* Al5 As6 Ga2 In1 Sb2 [Pm]: r2SCAN+rVV10 hole eff. mass (directional harmonic avg.) 0.297 m0
* Nb3 O8 V1 [Cmmm], ε_[010] = -3%, uniaxial: DFT-HSE06 (remark: not the ground state) net magnetic moment μ 0.33 Bohr magnetons per atom
* Ga1 N2 Sc1 [R-3m]: WC formation enthalpy -1.30 eV/atom
* EuSiN2 [P3m1]: SCAN mean atomic volume 13.5 Å3/atom